cyclo[CCH2CH2CCHCH2CHCH]* + O* → cyclo[CCCH2CH2CCHCH2CH]* + OH* on Ir(100) / rev-vdW-DF2 (remark: this method missed its lab check) / activation energy relative to the separately adsorbed reactants 0.92 eV
wurtzite gallium nitride, cadmium–magnesium defect pair (Cd(Ga)–Mg(Ga)), charge -1, spin 1/2, about Cs symmetry, nucleus: Cd with 4 N at 2.14 to 2.25 Å, part of the defect, 2.25 Å from the atom with the most spin / PBEsol on HSE06 geometries / local spin population from Voronoi analysis 0.046 electrons
CH3CH(CH2)O* → CH3CHCH2* + O* on Si/Ti-terminated Ti5Si3(0001) / RPBE//rev-vdW-DF2 (remark: not checked against measurements; the program warned about an electronic state; an adsorbed atom has sunk below the surface) / ΔrE for separately adsorbed species -2.16 eV
aminated monoclinic HfO2(001), with 3.8 bridging NH2 and 3.8 bridging OH per nm², reaction N-H* + ZnEt2 → N-ZnEt* + C2H6 (first ligand exchange), 1.06 nm² cell / transition-state theory on HSE06-D3(BJ)//r2SCAN+rVV10 (remark: r2SCAN+rVV10 missed its lab check on barriers) / base-10 logarithm of the forward reaction rate constant (s⁻¹) from the adsorbed complex at 400 °C 3.5
Al2O3/GaN(0001), Ga atom (bonded to 4 N at 1.91 to 2.05 Å; 3.2 Å from the defect's centre; 4.3 Å into the GaN from the interface at the N face (000-1) of GaN) at a Ga vacancy (charge +3; 4.2 Å into the GaN from the interface at the N face (000-1) of GaN) in a stack / r2SCAN ΔSCF on HSE06 geometries (remark: atoms' shifts narrowly missed their lab check; one small model of the interface; the glass has partly ordered; atoms move off their sites; not converged with the cell's size) / EB(Ga 2p, with defect) − EB(Ga 2p, same atom without defect) 0.82 eV
amorphous InGaZnO4 (cooled at 270 K/ps), O atom (bonded to 2 In and 1 Ga; 3.28 Å from the defect) at an O vacancy with one H 4.0 Å away (charge -1; as H on metal; the missing O was bonded to 2 In and 1 Ga; the metals nearest to the vacant site are Zn at 1.7 Å, In at 2.0 Å, In at 2.5 Å, Zn at 3.0 Å and Ga at 3.5 Å) / DFT (r2SCAN) (remark: such values missed their lab check; a learned potential made the glass; it may ionize in a larger cell; metals trap two of the electrons, and in HSE06 such forms are almost never as stable as charge +1) / nuclear quadrupole coupling constant C_Q of ¹⁷O 5.67 MHz / ηQ 0.34
La-substituted polar orthorhombic Hf0.25Zr0.75O2 with La on 6.25% of cation sites and 1.56% of the O sites vacant to compensate it, stress-free, one Zr23Hf7La2O63 SQS, monodomain, 1 = long axis, 3 = polarization direction with fluorite as the nonpolar reference / DFT (LDA) (remark: not checked against measurements) / elastic constant C44 84 GPa / elastic constant C55 83 GPa / elastic constant C66 114 GPa
rock-salt magnesium oxide, substitutional technetium impurity at the magnesium site (Tc(Mg)), overall spin moment 1 μB when the defect charge is 0, 0 μB when it is -1 / HISS (remark: such values missed their lab check) / vertical photoluminescence energy for electron capture at charge 0 0.57 eV / vertical absorption energy for exciting an electron from the defect at charge -1 to the conduction band 3.07 eV / vertical emission energy for radiative capture of a hole by the defect in charge state -1 4.74 eV / optical ionization energy (vertical) for hole detrapping from charge 0 7.24 eV
gas-phase dissociative electron attachment e⁻ + ScCl2(OSiMe3) → ScCl2⁻ + OSiMe3 / B2GP-PLYP-D3(BJ)//ωB97X-D3(BJ) (remark: not checked against measurements) / thermochemical threshold Eth(0 K) 4.48 eV
near-interface Ge DB (three Ge back bonds) with extra H in GeO2/Ge(001), 0.8 Å from interface 1 on the Ge side / HISS (remark: one site in one model; a lower structure may be missing; not checked against measurements) / ΔE_rxn for passivation (ref. molecular H2, EF at Ge midgap, neg. = exothermic) -0.74 eV
gas-phase protonolysis TS for AlF3 + PH3 → Al(PH2)F2 + HF, on the singlet potential energy surface / ωB97X-D3(BJ) / incipient H–F bond distance 1.11 Å / Mayer bond order of the forming H-F bond 0.52
reaction Al(CH3CH(CH2)CH3)3* → Al(CH3CH(CH2)CH3)2* + CH3CH(CH2)CH3* on Al/Ni-terminated NiAl(110) precovered with 1.2 iPr-dad per nm², 1.64 nm² cell, iPr-dad: 1,4-diisopropyl-1,4-diazabutadiene / r2SCAN+rVV10//rev-vdW-DF2 (remark: the same calculation in rev-vdW-DF2 missed its lab check on clean surfaces' barriers; it binds differently on the clean surface) / TS energy shift, covered minus clean surface, gas-referenced 0.50 eV